At the LDA level, the (100) face of V₄Cr₅ intermetallic [I4/mmm] (8.6 Å thick layer) (remark: doubtful: it includes the strain energy of another functional's geometry) shows a surface energy σ of 4.03 J/m². At the GGA-PBEsol level, the (001) face of TiCuSb (titanium copper antimonide) [I4/mmm] (20.1 Å thick layer) shows a surface energy σ of 0.94 J/m². According to r2SCAN+rVV10, the (010) face of Mn₃ReO₆ (manganese rhenium oxide) [P2₁/c] (5.2 Å thick layer) (remark: not the ground state; doubtful: it includes the strain energy of another functional's geometry) has a surface energy σ of 1.03 J/m². According to r2SCAN+SOC, the (110) face of PtAg intermetallic [P4/nmm] (5.9 Å thick layer) (remark: doubtful: it includes the strain energy of another functional's geometry) has a surface energy σ of 1.57 J/m². According to LDA, the (100) surface of HgS [Pmn21] (15.3 Å film) (remark: doubtful: it includes the strain energy of another functional's geometry) has a surface energy σ of 0.11 J/m². According to LDA, the (110) face of Ti₄FePd₃ intermetallic [P4/mmm] (6.0 Å thick layer) (remark: doubtful: it includes the strain energy of another functional's geometry) has a surface energy σ of 2.31 J/m². At the HSE level, the (001) face of ScAu₂Si (scandium gold silicide) [Cmcm] (10.4 Å thick layer) (remark: doubtful: it includes the strain energy of another functional's geometry) shows a surface energy σ of 1.57 J/m². At the GGA-PBEsol level, the (112̄0) face of KCuTe (potassium copper telluride) [P6₃/mmc] (11.0 Å thick layer) shows a surface energy σ of 0.40 J/m². At the LDA level, the (101̄1) face of geikielite (magnesium titanate) (16.7 Å thick layer) (remark: doubtful: it includes the strain energy of another functional's geometry) shows a surface energy σ of 1.61 J/m². At the SevenNet-l3i5 (machine-learned potential) level, the (100) face of BaIrRhB₂ (barium iridium rhodium boride) [I4̄m2] (3.9 Å thick layer) shows a surface energy σ of 1.20 J/m². At the HISS level, the (101̄0) face of Zr₃NiCu₂Al₃ intermetallic [P6̄2m] (22.5 Å thick layer) (remark: doubtful: it includes the strain energy of another functional's geometry) shows a surface energy σ of 2.21 J/m². According to GGA-PBEsol, an Ag₂CuSbSe₄(100) slab [I4̄2m] (5.7 Å thick layer) has a surface energy σ of 0.46 J/m². According to optB86b-vdW, a dihafnium selenide(0001) slab [P6₃/mmc] (12.2 Å thick layer) (remark: doubtful: it includes the strain energy of another functional's geometry) has a surface energy σ of 2.69 J/m². At the HSE level, a hafnium lead carbide MAX phase(112̄0) slab (5.0 Å thick layer) (remark: doubtful: it includes the strain energy of another functional's geometry) shows a surface energy σ of 2.04 J/m². At the r²SCAN level, the (11-20) surface of InAlSb2 [R3m] (4.5 Å film) shows a surface energy σ of 0.44 J/m². According to vdW-DF-C09, the (110) face of Ti₈Ta intermetallic [I4/mmm] (18.4 Å thick layer) (remark: doubtful: it includes the strain energy of another functional's geometry) has a surface energy σ of 2.10 J/m². At the PET-MAD-S 1.6 (machine-learned potential) level, the (010) face of CaY₂Te₃ (calcium yttrium telluride) [Immm] (12.2 Å thick layer) shows a surface energy σ of 0.31 J/m². At the r²SCAN level, a CdSiN₂(110) slab [I4̄2d] (10.1 Å thick layer) shows a surface energy σ of 1.99 J/m². According to PET-MAD-S 1.6 (machine-learned potential), the (11-20) surface of Cs4BeP2 [R-3m] (9.0 Å film) has a surface energy σ of 0.30 J/m². At the HSE level, the (110) surface of TiRhCu [I4mm] (6.7 Å film) (remark: doubtful: it includes the strain energy of another functional's geometry) shows a surface energy σ of 1.98 J/m². At the GGA-PBEsol level, the (112̄0) face of Ta₂AlC (tantalum aluminum carbide) [R3m] (6.1 Å thick layer) shows a surface energy σ of 3.09 J/m². According to GGA-PBEsol, the (0001) face of Ag₈Cu intermetallic [P3̄1m] (20.8 Å thick layer) has a surface energy σ of 1.00 J/m². According to HSE, the (010) surface of Pt3Ni2Al [Cmmm] (17.4 Å film) (remark: doubtful: it includes the strain energy of another functional's geometry) has a surface energy σ of 1.78 J/m². According to MACE-MPA-0 (machine-learned potential), a Ni₆Ge₂Si(101̄0) slab [P6̄2m] (16.7 Å thick layer) has a surface energy σ of 1.76 J/m².